First-principles data

WO2Cl2 on the Si-terminated tetragonal WSi2(112) surface at an initial Cl coverage of 8.0 atoms/nm², lateral cell area: 1.24 nm²
functional: rev-vdW-DF2
remark: this method missed its lab check on clean surfaces; the surface itself rearranges; the layer rearranges into a higher form than its reference, and a lower one may exist; an adsorbed state may be short-lived; it may split as it lands; the layer has a lower arrangement that the search missed; may include a further rebuilding of the surface
change in adsorption energy from the clean surface (positive if weaker): 2.26 eV

non-crystalline In–Ga–Zn oxide with [In]:[Ga]:[Zn] = 1:3:2, Ga atom (bonded to 6 O; to 5 O without the defect; 2.44 Å from the defect) at interstitial H (charge -1; as a hydroxyl; nearest metals Zn at 2.4 Å, Ga at 2.4 Å, In at 2.7 Å, Zn at 2.8 Å and Zn at 2.8 Å)
functional: DFT-r2SCAN
remark: not checked against measurements; a learned potential made the glass; metals trap two of the electrons, and in HSE06 such forms are almost never as stable as charge +1; without the cell's charged background, about 0.2 eV higher per unit of positive charge; with the core hole its sign may differ
initial-state Ga 1s binding-energy shift (relative to its element's mean in the defect-free film): -0.32 eV
initial-state Ga 1s binding-energy shift (relative to the same atom without the defect): -0.33 eV

In2O3 in the amorphous state, In atom (bonded to 6 O at 2.03 to 2.41 Å), pristine, quenched model 6
functional: r2SCAN with semicore states
remark: such values missed their lab check, which had only other elements; a learned potential made the glass
quadrupole coupling C_Q of ¹¹⁵In: 302 MHz

5-layer stack of InSe in AbbA BccB AbbA CaaC AbbA stacking, bottom-up stacking notation, uppercase anions
functional: r2SCAN+rVV10
lattice constant (fixed at the lone layer's): 4.005 Å

amorphous-phase Ta54N36O10, generated by the melt-quench method, ionic motion neglected
functional: LDA + Kubo-Greenwood on PBEsol geometries
remark: the same calculation in r2SCAN missed its lab check on glasses; the true value may be far higher, owing to localization; a learned potential made the glass
residual resistivity: 280 μΩ cm

bare Ni(111) surface, ordered monolayer of the amine C8H19N (R-NH2 → RNH2*, R = octyl), 3.85 molecules/nm², 1 per cell
functional: rev-vdW-DF2
remark: not checked against measurements; uncertain by about 0.2 μB
change in the ferromagnetic slab's spin moment on coating: -0.2 μB per molecule

C [#227], Al-O pair (Al_C–O_C), charge 0, spin 1/2, about Cs symmetry, nucleus: Al with 1 O at 1.71 Å and 3 C at 1.77 to 1.80 Å, part of the defect, 2.66 Å from the atom with the most spin
functional: DD-PBE0 on HSE06 geometries
quadrupole coupling eQVzz/h of ²⁷Al: 23.6 MHz
net spin on the atom (in its Voronoi cell): 0.008 electrons

pre-reaction complex of the gas-phase protolysis Zr(NH2)2Cl2 + NH3 → Zr(NH2)3Cl + HCl, singlet state
functional: r2SCAN-D4//ωB97X-D3(BJ)
remark: not checked against measurements
enthalpy at 298 K relative to the separated reactants: -75.2 kJ/mol

tetragonal SrTiO3, Mo on the Ti site (Mo_Ti), defect charge +1, electron spin 1/2, point symmetry ~C1
functional: DD-PBE0 on HSE06 geometries
remark: some of the distortion may be the host's own
net spin on all the Mo atoms: 0.67 electrons
net spin on all the O atoms: 0.19 electrons
net spin on all the Sr atoms: 0.01 electrons
net spin on all the Ti atoms: 0.13 electrons

InGaZnO4 (amorphous, quench rate = 270 K/ps), In atom (with a share of the trapped electrons; neighbours O at 2.10, 2.13, 2.26 and 2.47 Å; nearest metal In at 2.75 Å; 2.95 Å from the defect) at interstitial H (charge -1; as a hydroxyl; nearest metals Zn at 2.3 Å, Zn at 2.4 Å, In at 3.0 Å, Ga at 3.0 Å and In at 3.0 Å)
functional: LAK on r2SCAN geometries
remark: such values missed their lab check, which had only other elements; a learned potential made the glass; metals trap two of the electrons, and in HSE06 such forms are almost never as stable as charge +1
quadrupole coupling C_Q of ¹¹⁵In: -360 MHz
field-gradient asymmetry η: 0.62

amorphous oxide of In and Ga in the atomic ratio 2:1, O atom (bonded to 2 In and 1 Ga; 3.49 Å from the defect) at an O vacancy with one H 2.6 Å away (charge -1; as H on metal; the missing O was bonded to 2 In and 1 Ga; the metals nearest to the vacant site are In at 1.4 Å, In at 1.9 Å, Ga at 2.2 Å, In at 3.4 Å and In at 3.4 Å)
functional: LAK on r2SCAN geometries
remark: such values missed their lab check; a learned potential made the glass; metals trap two of the electrons, and in HSE06 such forms are almost never as stable as charge +1
quadrupole coupling C_Q of ¹⁷O: 5.48 MHz

RhAl [Pm-3m], S migration by the interstitial mechanism
functional: DFT-r2SCAN
remark: not checked against measurements; the small cell strains the interstitial, raising its energy; the small cell strains the saddle, raising its energy
migration barrier for diffusion in three dimensions (without zero-point energy): 0.60 eV
migration barrier for diffusion in three dimensions (with zero-point energy): 0.58 eV

CH2CHCH2 adsorbed on Ir(100), lateral cell area: 1.19 nm²
functional: rev-vdW-DF2
remark: at best metastable in rev-vdW-DF2; a forced packing, past saturation
work function (5.9 per nm²): 4.24 eV
mean Bader charge per adsorbate (5.9 per nm²): -0.21 e

non-crystalline In–Ga–Zn oxide with [In]:[Ga]:[Zn] = 2:1:3, O atom (bonded to 2 In and 2 Zn at 1.97 to 2.23 Å), pristine, quenched model 6
functional: LAK on r2SCAN geometries
remark: such values missed their lab check; a learned potential made the glass
quadrupole coupling C_Q of ¹⁷O: -1.77 MHz

Co(0001) clean surface, reaction BCl3 → BCl2* + Cl* (dissociative adsorption), lateral cell area of 0.84 nm²
functional: transition-state theory on rev-vdW-DF2//r2SCAN+rVV10
remark: r2SCAN+rVV10 missed its lab check on barriers
log10 of the rate constant of crossing the barrier in s⁻¹ (from the adsorbed state, 100 °C): 11.8
log10 of the rate constant of crossing the barrier in s⁻¹ (from the adsorbed state, 200 °C): 11.9
log10 of the rate constant of crossing the barrier in s⁻¹ (from the adsorbed state, 300 °C): 12.0
log10 of the rate constant of crossing the barrier in s⁻¹ (from the adsorbed state, 400 °C): 12.1

the reaction Al(CH3CH(CH2)CH3)3I* → Al(CH3CH(CH2)CH3)2I* + CH3CH(CH2)CH3* on Al/Cu-terminated θ-CuAl2(101)
functional: harmonic transition-state theory on optB88-vdW//rev-vdW-DF2
remark: the same calculation in rev-vdW-DF2 missed its lab check on barriers; an earlier saddle may be higher; only an estimate, as no saddle converged
log10 of the forward rate constant in s⁻¹ (200 °C): 8.7
log10 of the forward rate constant in s⁻¹ (300 °C): 9.4
log10 of the forward rate constant in s⁻¹ (400 °C): 9.8
log10 of the backward rate constant in s⁻¹ (300 °C, per site at unit coverages): 4.5

clean rutile TiO2(110), ordered monolayer of the alcohol C4H10O (R-OH → RO* + H*, R = butyl, H* on a surface anion), 3.49 molecules/nm², 2 per cell
functional: optB88-vdW on rev-vdW-DF2 geometries
remark: this kind of calculation missed its lab check; sensitive to the slab's thickness; such changes were mostly too negative; protons moved, so the layer isn't quite the equation's product
change in work function on coating (the step in the vacuum level, with no band bending): -1.63 eV

amorphous Ga-Zn oxide (Ga:Zn = 1:5), Zn atom (bonded to 5 O; to 4 O without the defect; 2.36 Å from the defect) at interstitial H (charge -1; as a hydroxyl; nearest metals Zn at 2.2 Å, Zn at 2.3 Å, Zn at 2.3 Å, Zn at 2.4 Å and Zn at 2.5 Å)
functional: HSE06 on r2SCAN geometries
remark: such values missed their lab check; a learned potential made the glass; it may ionize in a larger cell; metals trap two of the electrons, and in HSE06 such forms are almost never as stable as charge +1
quadrupole coupling C_Q of ⁶⁷Zn: 17.1 MHz

zinc-blende GaP [F-43m], Cd on Ga's site next to Cd on Ga's site, charge -1, spin 1/2, about C2v symmetry, nucleus: P with 2 Ga at 2.30 Å and 2 Cd at 2.52 Å, with the most spin
functional: r2SCAN on HSE06 geometries
net spin on the atom (in its Voronoi cell): 0.286 electrons

initially clean W(110) with 1.2 H atoms added per nm², recoil ejection of H from the surface, H recoil perpendicular to and away from the surface, outermost site, 3 H–W surface bonds, cell area 0.85 nm², 0 K
functional: DFT-r2SCAN
mean length of its H-W bonds to the surface (before the kick): 2.01 Å
Bader charge of the kicked H (before the kick): -0.44 e
mean Bader charge of the W bonded to it (before the kick): 0.07 e

hafnon (HfSiO4), F-Ti pair (F_O–Ti_Hf), charge 0, spin 1/2, about Cs symmetry, nucleus: O with 1 Si at 1.63 Å, 1 Ti at 2.20 Å and 1 Hf at 2.21 Å, 2.2 Å from the atom with the most spin
functional: DD-PBE0 on HSE06 geometries
isotropic ¹⁷O hyperfine coupling a: 4.15 MHz
axial ¹⁷O hyperfine coupling b (A∥ = a + 2b): -0.85 MHz
quadrupole coupling eQVzz/h of ¹⁷O: 3.25 MHz
net spin on the atom (in its Voronoi cell): 0.011 electrons

single Mo atom adsorbed at the B step edge (triangular microfacet) of Os(0001)
functional: transition-state theory on r2SCAN+rVV10
remark: this method missed its lab check on barriers
rate per path of hopping on the terrace (25 °C): 11 s⁻¹
rate per path of hopping on the terrace (100 °C): 2200 s⁻¹
rate per path of hopping on the terrace (250 °C): 930000 s⁻¹
rate per path of hopping on the terrace (400 °C): 2.7e+07 s⁻¹

hydroxylated α-Al2O3 (0001) with a bridging OH density of 15.3 nm⁻², reaction O-H* + O-In(OH)2* → (O)2In(OH)* + H2O (condensation; following O-H* + InMe3 → O-InMe2* + CH4 and then O-InMe2* + H2O → O-InMe(OH)* + CH4 and then O-InMe(OH)* + H2O → O-In(OH)2* + CH4; the grafted In is bonded to one O and two OH of the surface), lateral cell size 1.37 nm²
functional: HSE06-D3(BJ)//r2SCAN+rVV10
remark: not checked against measurements
reaction energy (to the separated products): 1.32 eV
reaction energy (to the separated products, at the best site found): 0.85 eV
reaction energy (to the adsorbed products, before desorption): 0.65 eV
desorption energy of the gaseous product: 0.67 eV

PdSi [#62], free-standing 0.56 nm thick (100) film, atomic layers: 8, termination: Si on Pd (both faces), unrelaxed first interlayer spacing: 0.97 Å, temperature: 300 K, current direction: [010]
functional: RPBE on rescaled r2SCAN geometries
remark: not checked against measurements
ballistic conductance per width: 3.45 G₀/nm
ballistic conductance per cross-sectional area: 0.473 ×10¹⁵ S/m²
ratio to the bulk's ballistic conductance per area: 0.973
ratio to the bulk's conductivity (at the same constant relaxation time): 0.544